formula	symmetry	case	method	remark	surface energy γ [J/m2]
PdV$_{5}$	C2/m, no. 12	(010) face, 9.1 Å slab	HISS	doubtful: it includes the strain energy of another functional's geometry	2.84
CuTi$_{3}$	P4/mmm, no. 123	(110) face, 6.1 Å slab	SOGGA	doubtful: it includes the strain energy of another functional's geometry	2.14
O$_{3}$Pb$_{2}$	Pnma, no. 62	(001) face, 8.8 Å slab	DFT (PBEsol)	-	0.66
Ba$_{2}$Bi$_{2}$Mg	Cmc2$_{1}$, no. 36	(110) face, 19.2 Å slab	DFT (PBEsol)	-	0.67
Sc3Co2Pd	P4/mmm	(110) surface, 4.4 Å film	DFT-LDA	doubtful: it includes the strain energy of another functional's geometry	1.76
MoRu6Al5	Immm	(001) surface, 19.0 Å film	DFT-LDA	doubtful: it includes the strain energy of another functional's geometry	2.67
AgCu$_{5}$Ni	I4mm, no. 107	(100) face, 3.9 Å slab	DFT (PBEsol)	-	1.87
Y2SiSe	I41/amd	(101) surface, 10.3 Å film	r2SCAN+SOC	doubtful: it includes the strain energy of another functional's geometry	0.96